Q: What does rev-vdW-DF2 give for the band of the O-H stretch of weakly hydrogen-bonded OH bonded to Si (the lower in wavenumber of 2 such; one mode per cell) at the reacting site before the step O-SiMe3* + AlMe2(OiPr) → O-AlMe(OiPr)* + SiMe4 (earlier: SiMe3(NMe2) binds at O-H and loses NMe2 as HNMe2) on OH-terminated α-cristobalite SiO$_{2}$(101) with 4.9 single Si-OH groups per nm² (cell area 1.6 nm²)?
A: The average length of the bonds undergoing the stretching vibration is 0.981 Å.